Simulation summary

HSEsol gives a sheet of InSnSbTe₄ (#160) (1-layer slab) a calculated direct band gap of 1.052 eV.
TM gives Pt substituting for Pd in TaPdCu4 (F-43m) (1 in 4) (remark: doubtful: the cell isn't fully relaxed) a DOS within ~0.4 eV of EF of 0.454 states/eV per atom.
r2SCAN+D3(BJ)-ATM predicts that ordered In₀.₈Ga₀.₂As (100) (#119) (8.5 Å thick) has an E_vac − E_CBM of 3.97 eV.
rMS-RPBEl gives PbLa₂SnO₆ (#146) (remark: doubtful: it includes the strain energy of another functional's geometry) a formation enthalpy of -2.26 eV/atom.
DFT (r2SCAN) gives La substituting for Y (14-fold site) in Y4RuPt3 (P4/mmm) (1 in 16) a cell length a of 3.458 angstrom, a c lattice constant of 13.97 angstrom, an average distance from the dopant site to its 14 nearest neighbors of 3.227 angstrom and a ΔV/V (per-atom volumes) of 0.922 %.
DFT (LDA) predicts that Ga₅Mg₂ (#139) has a DOS within ~0.4 eV of EF of 0.275 states/eV per atom.
r2SCAN+D3(BJ)-ATM predicts that Mg₂SrO₃ (100) (#71) (5.0 Å thick) has a calculated Eg of 2.08 eV.
DFT (LDA) predicts that TiRb₂Cl₄Br₂ (100) (#139) (7.1 Å thick) has a calculated direct band gap of 1.914 eV.
DFT (PBEsol) predicts that a Sn substitutional on Sb (6-fold site) in InSb-IV (#63) (1/12 substitution) (remark: doubtful) has a DOS within ~0.4 eV of EF of 0.383 states/eV per atom.
DFT (PBEsol) gives VAlO₄ (#63) a B0 of 114 GPa.
hybrid DFT (HSE06) gives P substituting for Te in HgZn3S3Te (P3m1) (1 in 4) a calculated occupied-unoccupied gap of 0.000 eV.
PET-MAD-S 1.6 (machine-learned potential) predicts that RuNb₂Si₂ (#127) has a VRH shear modulus G of 113.8 GPa, a VRH Young's modulus of 285.8 GPa, a C11 of 369.9 GPa, a C12 of 171.8 GPa, a C13 of 92.67 GPa and a C33 of 319.3 GPa.
r2SCAN+rVV10 predicts that Pd₈MnV₂ (100) (#12) (13.2 Å thick) (remark: doubtful: it includes the strain energy of another functional's geometry) has a specific surface energy of 2.36 J/m^2.
DFT (r2SCAN) predicts that MoCsO₃ (001) (#11) (14.2 Å thick) has a mean nearest-neighbour distance of 2.080 angstrom, a z_max − z_min of the slab's atomic positions of 11.62 angstrom and a smallest interatomic separation of 1.728 angstrom.
rev-vdW-DF2 predicts that Ti₄HfSe₈Te₂ (#164) has a DOS within ~0.4 eV of EF of 0.436 states/eV per atom.
OFR2 gives Pd₁₂W (#204) a DOS within ~0.4 eV of EF of 1.166 states/eV per atom.
r2SCAN+rVV10 predicts that Br substituting for Te (next to 2 Mo and 1 Re) in Mo2VReTe8 (Pmm2) (6.25% Br) has a cell length a of 3.497 angstrom, a unit-cell edge length b of 14.21 angstrom, a c lattice constant of 6.209 angstrom, an average distance from the dopant site to its 3 nearest neighbors of 2.624 angstrom and a ΔV/V (per-atom volumes) of 0.272 %.
hybrid DFT (HSE06) gives Al₂InN₃ (010) (#9) (14.6 Å thick) a mean nearest-neighbour distance of 1.900 angstrom, a z_max − z_min of the slab's atomic positions of 12.90 angstrom and a smallest interatomic separation of 1.775 angstrom.
hybrid DFT (HSE06) predicts that a neutral missing O atom (next to 1 Ge) in SnCd₄GeO₈ (#12) (28-site supercell, all Δμ = 0 relative to the elemental phases) has a formation energy of 2.93 eV.
DFT (PBEsol) gives BaCa3Sb2O (I4mm) a direction-averaged hole mass mh (harmonic mean) of 0.208 m₀, a VRH shear modulus G of 26.15 GPa, a VRH Young's modulus of 64.72 GPa, a C11 of 91.65 GPa, a C12 of 30.31 GPa and a C13 of 24.70 GPa.
hybrid DFT (HSE06) predicts that GaAgCa₂N (001) (#11) (7.4 Å thick) has a calculated Eg of 0.00 eV.
DFT (r2SCAN) predicts that ZnCoZr (10-10) (#189) (17.6 Å thick) has a mean nearest-neighbour distance of 2.513 angstrom, a z_max − z_min of the slab's atomic positions of 16.13 angstrom and a smallest interatomic separation of 2.411 angstrom.
DFT (r2SCAN) predicts that a (010) film of RhMo₂Ta₃ (slab thickness ca. 13 Å, Miller indices {110} in the underlying cubic lattice, Mn substitution at the outermost Mo positions) has a work function φ of 4.50 eV.
DFT (r2SCAN) predicts that WC-type ZrSe (11-20) (15.9 Å thick) has an E_vac − E_CBM of 3.31 eV.